Simulation summary

According to BEEF-vdW on rev-vdW-DF2 geometries, an ordered monolayer of the sulfonic acid C10H5F17O3S (R-SO3H → RSO3* + H*, R = 1H,1H,2H,2H-perfluorodecyl, H* on a surface anion) on uncovered (0001) surface of the hexagonal phase of La2O3 (2.49 molecules per nm², 1 per cell) (remark: not checked against measurements; includes a rearrangement of the surface) has a monolayer formation energy per molecule from the uncoated substrate and the vapor (negative values favorable) of -3.18 eV.